First-principles data

| Formula | Symmetry | Case | Method | Result |
|---|---|---|---|---|
| ilmenite-type MgSnO3 | R-3 | start: r²SCAN | G0W0 from r²SCAN | lowest direct r2SCAN+G0W0 bandgap 5.68 eV; offset of the smallest direct gap above the band gap in G0W0 starting from r2SCAN 0.22 eV |
| MgBe2Te3 (magnesium beryllium telluride) | Cc | start: r²SCAN | G0W0 from r²SCAN | lowest direct r2SCAN+G0W0 bandgap 3.70 eV; offset of the smallest direct gap above the band gap in G0W0 starting from r2SCAN 0.33 eV |
| K2O2 | Cmce | start: r²SCAN | G0W0 from r²SCAN | lowest direct r2SCAN+G0W0 bandgap 5.56 eV; offset of the smallest direct gap above the band gap in G0W0 starting from r2SCAN 0.16 eV |
| marcasite-type FeP2 | - | start: r²SCAN | G0W0 from r²SCAN | lowest direct r2SCAN+G0W0 bandgap 0.93 eV |